When TiCr2H6 (titanium chromium hydride) (Immm) is calculated with r²SCAN, the volume increase of the magnetic state relative to the nonmagnetic state is 11.75 % and the magnetic deformation Σ_M is 2.46 %.
We ran r²SCAN on Ni4H (nickel hydride) (Pm-3m) and found that its volume increase of the magnetic state relative to the nonmagnetic state is 1.03 % and its magnetic deformation Σ_M is 0.20 %.
We ran r2SCAN+rVV10 on Li3Co3Te2O12 (P-1) and found that its volume increase of the magnetic state relative to the nonmagnetic state is 2.76 % and its magnetic deformation Σ_M is 0.67 %.
When U2NiSi3 (uranium nickel silicide) (P6/mmm) is calculated with r²SCAN, the volume increase of the magnetic state relative to the nonmagnetic state is 6.87 % and the magnetic deformation Σ_M is 1.64 %.
When intermetallic Sc3Co4Al (I4/mmm) is calculated with r²SCAN, the volume increase of the magnetic state relative to the nonmagnetic state is 3.40 % and the magnetic deformation Σ_M is 0.92 %.